At the PET-MAD-S 1.6+D3(BJ) (machine-learned potential) level, a (100)-oriented rutile GeO2 surface (8.9 Å thick film) shows a surface energy σ of 1.4 J/m^2. At the r²SCAN+D3(BJ)-ATM level, a (100)-oriented orthorhombic ZrHf3O8 surface in Cmmm (3.4 Å thick film) (remark: doubtful: it includes the strain energy of another functional's geometry) shows a surface energy σ of 2.4 J/m^2. At the PET-OMAD-S (machine-learned potential) level, a (010)-oriented orthorhombic TiMo2 surface in Fmmm (11.4 Å thick film) shows a surface energy σ of 2.5 J/m^2. At the PET-OMAD-S (machine-learned potential) level, a (001)-oriented rutile WO2 surface (5.4 Å thick film) shows a surface energy σ of 1.5 J/m^2. At the PET-MAD-S 1.6 (machine-learned potential) level, a (0001)-oriented trigonal RhRu2 surface in P-3m1 (13.2 Å thick film) shows a surface energy σ of 2.9 J/m^2. At the r²SCAN+rVV10 level, a (11-20)-oriented trigonal Al2NP surface in P3m1 (8.7 Å thick film) shows a surface energy σ of 0.5 J/m^2. At the PET-OMat-S (machine-learned potential) level, a (110)-oriented tetragonal TaVRu2 surface in P4/mmm (6.2 Å thick film) shows a surface energy σ of 2.6 J/m^2. At the DFT-PBE level, a (0001)-oriented rhombohedral Mo2P2O surface in R-3m (18.6 Å thick film) (remark: doubtful: it includes the strain energy of another functional's geometry) shows a surface energy σ of 0.6 J/m^2. According to SevenNet-l3i5 (machine-learned potential), a (010)-oriented monoclinic TaVO5 surface in P21/m (7.5 Å thick film) has a surface energy σ of 0.5 J/m^2. At the DFT-PBEsol level, a (11-20)-oriented trigonal WSiC2 surface in P3m1 (7.8 Å thick film) (remark: doubtful: it includes the strain energy of another functional's geometry) shows a surface energy σ of 2.2 J/m^2. According to DFT-PBEsol, a (11-20)-oriented hexagonal AlB2 surface in P6/mmm (9.0 Å thick film) has a surface energy σ of 2.3 J/m^2. According to DFT-PBEsol, a (100)-oriented tetragonal Ti4CN surface in I-4m2 (8.3 Å thick film) has a surface energy σ of 2.0 J/m^2.